First-principles data

We ran r2SCAN meta-GGA on K3MgH5 (I4/mcm) and found that its splitting of the top two valence bands is 0.27 eV.
When CsRbTl2Cl4 (P2/m) is calculated with r2SCAN+rVV10, the splitting of the top two valence bands is 0.35 eV.
When SrCuSeF (P4/nmm) is calculated with r2SCAN meta-GGA, the splitting of the top two valence bands is 0.00 eV.
We ran r2SCAN meta-GGA on AlF3 (Im-3) and found that its splitting of the top two valence bands is 0.00 eV.